DFT results

At the r²SCAN with spin–orbit coupling level, Ge(oP32) shows a magnitude of the valence-band spin splitting of 0.00 meV, a k-linear spin-splitting coefficient of the valence band of 0.00 eV Å, a CB spin splitting of 0.00 meV and a CB spin-splitting coefficient α of 0.00 eV Å.

According to r²SCAN with spin–orbit coupling, Zn2(TeO3)Cl2 (space group Pccn) has a magnitude of the valence-band spin splitting of 0.00 meV, a k-linear spin-splitting coefficient of the valence band of 0.00 eV Å, a CB spin splitting of 0.00 meV and a CB spin-splitting coefficient α of 0.00 eV Å.

At the r²SCAN with spin–orbit coupling level, NaBaPdH3 (space group P63/mmc) shows a magnitude of the valence-band spin splitting of 0.00 meV, a k-linear spin-splitting coefficient of the valence band of 0.00 eV Å, a CB spin splitting of 0.00 meV and a CB spin-splitting coefficient α of 0.00 eV Å.

At the r²SCAN with spin–orbit coupling level, monoclinic wolframite ScNbO4 shows a magnitude of the valence-band spin splitting of 0.00 meV, a k-linear spin-splitting coefficient of the valence band of 0.00 eV Å, a CB spin splitting of 0.00 meV and a CB spin-splitting coefficient α of 0.00 eV Å.

At the r²SCAN with spin–orbit coupling level, tetragonal NaNbO3 (space group P4/mbm) shows a magnitude of the valence-band spin splitting of 0.00 meV, a k-linear spin-splitting coefficient of the valence band of 0.00 eV Å, a CB spin splitting of 0.00 meV and a CB spin-splitting coefficient α of 0.00 eV Å.

At the r²SCAN with spin–orbit coupling level, orthorhombic Sr2Si2O5(OH)2·H2O (space group Fdd2) shows a magnitude of the valence-band spin splitting of 0.00 meV and a CB spin splitting of 0.00 meV.

At the r²SCAN with spin–orbit coupling level, rhombohedral TlPbSeI (space group R3m) shows a magnitude of the valence-band spin splitting of 46 meV, a k-linear spin-splitting coefficient of the valence band of 0.89 eV Å, a CB spin splitting of 390 meV and a CB spin-splitting coefficient α of 2.4 eV Å.

According to r²SCAN with spin–orbit coupling, AuAlS2 (space group P63/mmc) has a magnitude of the valence-band spin splitting of 0.00 meV, a k-linear spin-splitting coefficient of the valence band of 0.00 eV Å, a CB spin splitting of 0.00 meV and a CB spin-splitting coefficient α of 0.00 eV Å.

At the r²SCAN with spin–orbit coupling level, cubic Cd4Al6PoO12 (space group I-43m) shows a magnitude of the valence-band spin splitting of 0.00 meV and a CB spin splitting of 0.00 meV.

At the r²SCAN with spin–orbit coupling level, PbSb2O6-type SrSb2O6 (space group P-31m) shows a magnitude of the valence-band spin splitting of 0.00 meV, a k-linear spin-splitting coefficient of the valence band of 0.00 eV Å, a CB spin splitting of 0.00 meV and a CB spin-splitting coefficient α of 0.00 eV Å.

According to r²SCAN with spin–orbit coupling, orthorhombic Cs3Au2F (space group Cmcm) has a magnitude of the valence-band spin splitting of 0.00 meV, a k-linear spin-splitting coefficient of the valence band of 0.00 eV Å, a CB spin splitting of 0.00 meV and a CB spin-splitting coefficient α of 0.00 eV Å.

At the r²SCAN with spin–orbit coupling level, rhombohedral ordered LiMg0.5Zn0.5F3 (space group R3) shows a magnitude of the valence-band spin splitting of 2 meV and a CB spin splitting of 0.00 meV.

At the r²SCAN with spin–orbit coupling level, triclinic Ti2ON2 (space group P1) shows a magnitude of the valence-band spin splitting of 0.00 meV and a CB spin splitting of 0.00 meV.

At the r²SCAN with spin–orbit coupling level, orthorhombic SnS (space group Cmcm) shows a magnitude of the valence-band spin splitting of 0.00 meV, a k-linear spin-splitting coefficient of the valence band of 0.00 eV Å, a CB spin splitting of 0.00 meV and a CB spin-splitting coefficient α of 0.00 eV Å.

According to r²SCAN with spin–orbit coupling, triclinic C16H16ClN3O4 (space group P-1) has a magnitude of the valence-band spin splitting of 0.00 meV, a k-linear spin-splitting coefficient of the valence band of 0.00 eV Å, a CB spin splitting of 0.00 meV and a CB spin-splitting coefficient α of 0.00 eV Å.

At the r²SCAN with spin–orbit coupling level, orthorhombic Sc2PoS2 (space group Immm) shows a magnitude of the valence-band spin splitting of 0.00 meV, a k-linear spin-splitting coefficient of the valence band of 0.00 eV Å, a CB spin splitting of 0.00 meV and a CB spin-splitting coefficient α of 0.00 eV Å.

At the r²SCAN with spin–orbit coupling level, rhombohedral BiScO3 (space group R3m) shows a magnitude of the valence-band spin splitting of 0.00 meV, a CB spin splitting of 57 meV and a CB spin-splitting coefficient α of 0.57 eV Å.

At the r²SCAN with spin–orbit coupling level, cubic Rb2PtH6 (space group Fm-3m) shows a magnitude of the valence-band spin splitting of 0.00 meV, a k-linear spin-splitting coefficient of the valence band of 0.00 eV Å, a CB spin splitting of 0.00 meV and a CB spin-splitting coefficient α of 0.00 eV Å.

According to r²SCAN with spin–orbit coupling, monoclinic AuIrS2 (space group P2/c) has a magnitude of the valence-band spin splitting of 0.00 meV, a k-linear spin-splitting coefficient of the valence band of 0.00 eV Å, a CB spin splitting of 0.00 meV and a CB spin-splitting coefficient α of 0.00 eV Å.

At the r²SCAN with spin–orbit coupling level, triclinic C9H8F7NSi (space group P-1) shows a magnitude of the valence-band spin splitting of 0.00 meV, a k-linear spin-splitting coefficient of the valence band of 0.00 eV Å, a CB spin splitting of 0.00 meV and a CB spin-splitting coefficient α of 0.00 eV Å.

At the r²SCAN with spin–orbit coupling level, orthorhombic RbF3 (space group P2_12_12_1) shows a magnitude of the valence-band spin splitting of 0.00 meV and a CB spin splitting of 0.00 meV.

According to r²SCAN with spin–orbit coupling, hexagonal Cs4Rb2BiSb (space group P-6m2) has a magnitude of the valence-band spin splitting of 14 meV, a k-linear spin-splitting coefficient of the valence band of 0.17 eV Å and a CB spin splitting of 0.00 meV.

According to r²SCAN with spin–orbit coupling, rhombohedral Y3O3Te (space group R-3) has a magnitude of the valence-band spin splitting of 0.00 meV, a k-linear spin-splitting coefficient of the valence band of 0.00 eV Å, a CB spin splitting of 0.00 meV and a CB spin-splitting coefficient α of 0.00 eV Å.

According to r²SCAN with spin–orbit coupling, monoclinic C8H24Cl2N2O (space group C2/c) has a magnitude of the valence-band spin splitting of 0.00 meV, a k-linear spin-splitting coefficient of the valence band of 0.00 eV Å, a CB spin splitting of 0.00 meV and a CB spin-splitting coefficient α of 0.00 eV Å.

According to r²SCAN with spin–orbit coupling, hexagonal Y2O2Se (space group P6_3/mmc) has a magnitude of the valence-band spin splitting of 0.00 meV, a k-linear spin-splitting coefficient of the valence band of 0.00 eV Å, a CB spin splitting of 0.00 meV and a CB spin-splitting coefficient α of 0.00 eV Å.

At the r²SCAN with spin–orbit coupling level, C10H12N4O5 (space group P-1) shows a magnitude of the valence-band spin splitting of 0.00 meV, a k-linear spin-splitting coefficient of the valence band of 0.00 eV Å, a CB spin splitting of 0.00 meV and a CB spin-splitting coefficient α of 0.00 eV Å.

At the r²SCAN with spin–orbit coupling level, monoclinic Tl2CeCu2S4 (space group C2/m) shows a magnitude of the valence-band spin splitting of 0.00 meV, a k-linear spin-splitting coefficient of the valence band of 0.00 eV Å, a CB spin splitting of 0.00 meV and a CB spin-splitting coefficient α of 0.00 eV Å.

At the r²SCAN with spin–orbit coupling level, monoclinic MgGa2GeO6 (space group C2/c) shows a magnitude of the valence-band spin splitting of 0.00 meV, a k-linear spin-splitting coefficient of the valence band of 0.00 eV Å, a CB spin splitting of 0.00 meV and a CB spin-splitting coefficient α of 0.00 eV Å.

According to r²SCAN with spin–orbit coupling, Ca6PtO8 (space group Fm-3m) has a magnitude of the valence-band spin splitting of 0.00 meV, a k-linear spin-splitting coefficient of the valence band of 0.00 eV Å, a CB spin splitting of 0.00 meV and a CB spin-splitting coefficient α of 0.00 eV Å.

At the r²SCAN with spin–orbit coupling level, orthorhombic Li3CuS2 (space group Ibam) shows a magnitude of the valence-band spin splitting of 0.00 meV, a k-linear spin-splitting coefficient of the valence band of 0.00 eV Å, a CB spin splitting of 0.00 meV and a CB spin-splitting coefficient α of 0.00 eV Å.

According to r²SCAN with spin–orbit coupling, orthorhombic Sn2(PO4)Cl (space group Ama2) has a magnitude of the valence-band spin splitting of 0.00 meV, a k-linear spin-splitting coefficient of the valence band of 0.06 eV Å, a CB spin splitting of 3 meV and a CB spin-splitting coefficient α of 0.16 eV Å.

At the r²SCAN with spin–orbit coupling level, monoclinic ordered Rb2AuI0.5Cl0.5 (space group P2/m) shows a magnitude of the valence-band spin splitting of 0.00 meV, a k-linear spin-splitting coefficient of the valence band of 0.00 eV Å, a CB spin splitting of 0.00 meV and a CB spin-splitting coefficient α of 0.00 eV Å.